Be2LiNaSb2 in P-3m1, +2.4% [11-20] uniaxial strain
functional: GW (G0W0@HSE06)
calculated band gap: 1.48 eV

Ag2Zn2CaBa in P-3m1
functional: r2SCAN+SOC
calculated band gap: 0.00 eV

AlGa3P2Sb2 in P3m1
functional: HSE06
calculated band gap: 0.00 eV

Ir3Co5Nb4 in P2/m
functional: PBEsol
calculated band gap: 0.00 eV

ZrVN2 in Pmma, on the lattice of ZrTiN2
functional: LDA
calculated band gap: 0.00 eV

Nb4W5 in C2/m
functional: BEEF-vdW
calculated band gap: 0.00 eV

AlHg2LiSe4 in I-4, +3% isotropic strain within the (110) plane
functional: LC-ωPBE+SOC
calculated band gap: 5.89 eV

magnesium aluminum oxide spinel in Fd-3m
functional: HSE06
calculated band gap: 7.18 eV

Zn3MgS2Se2 in R3m
functional: r2SCAN
remark: doubtful: the gap is so narrow that the bands may be crossed or inverted
calculated band gap: 0.11 eV

Nb2Se in P4/nmm
functional: HSE06+D3(BJ)
calculated band gap: 0.00 eV

Al2La2Se in C2/m
functional: TPSS
calculated band gap: 0.00 eV

RbKS5 in Cm
functional: HSE06
calculated band gap: 2.60 eV

CaCs2I4 in I4/mmm
functional: PBEsol+SOC
calculated band gap: 3.46 eV

zinc-blende indium(III) nitride, -2.4% [111] uniaxial strain
functional: HSE06
calculated band gap: 0.44 eV
experiment: unstrained InN (zincblende, F-43m): band gap = 0.61 eV (direct)

CdTlFBr2 in P21/m, +1% isotropic strain within the (001) plane
functional: LDA
calculated band gap: 2.87 eV

Sn8CuCo in C222, fixed CuPtSn8 cell
functional: LDA
calculated band gap: 0.00 eV

VW2HfC4 in P4/mmm
functional: HSE06
calculated band gap: 0.00 eV

Ca2KCsSb2 in P4mm
functional: TASK
calculated band gap: 2.85 eV

Al2CaGe2O8 in P-3
functional: DD-RSH-CAM
calculated band gap: 8.29 eV

CuPN2 in I-42d, +2.4% uniaxial strain along [001]
functional: AM05
calculated band gap: 1.81 eV

PbBrI in R-3m
functional: TASK
calculated band gap: 3.53 eV

AuIrTi4 in P4/mmm
functional: HISS
calculated band gap: 0.00 eV

MgZn4S4Se in R3m
functional: r2SCAN
calculated band gap: 2.37 eV

SnCuLaS3 in Ama2
functional: HSE06
calculated band gap: 1.99 eV

In2MgGeN4 in I-42m, -0.5% isotropic strain within the (100) plane
functional: RS-DDH
calculated band gap: 2.10 eV

W2Ta in Cmme
functional: rMS-RPBEl
calculated band gap: 0.00 eV

GeSi3 in P-4m2, P = 0.5 GPa
functional: MVS
calculated band gap: 0.74 eV

IrGe in P63/mmc
functional: HSE06
calculated band gap: 0.00 eV
experiment: IrGe (B13, MnP type, Pnma): band gap = 0 eV (a metal, no gap)

NaCd2GaS4 in I-42m
functional: HSE06
calculated band gap: 2.77 eV

3R-niobium disulphide, +1% isotropic strain within the (0001) plane
functional: GFN1-xTB (tight binding)
remark: doubtful: it relaxed to a cell whose proportions differ from the given one's by over 8%
calculated band gap: 0.00 eV
experiment: unstrained NbS2 (phase not stated): band gap = 0 eV (a metal, no gap)

AlIn3As4 in R3m
functional: HSE12s
calculated band gap: 0.90 eV

Al2MnV in F-43m
functional: r2SCAN
calculated band gap: 0.37 eV